Computed values

Q: What does DFT-HSE06 give for trigonal Ba4In3GaBi4 (P3m1) (remark: doubtful: it includes the strain energy of another functional's geometry)?
A: The energy of mixing from BaGaBi and BaInBi in the P3m1 structure is 3.305 meV/atom.

Q: What does DFT (LDA) give for monoclinic Ba2InGaBi2 (Pm) (remark: doubtful: it includes the strain energy of another functional's geometry)?
A: The energy of mixing from BaGaBi and BaInBi in the P3m1 structure is 4.171 meV/atom.

Q: What does DFT (LDA) give for trigonal Ba4InGa3Bi4 (P3m1) (remark: doubtful: it includes the strain energy of another functional's geometry)?
A: The energy of mixing from BaGaBi and BaInBi in the P3m1 structure is 3.471 meV/atom.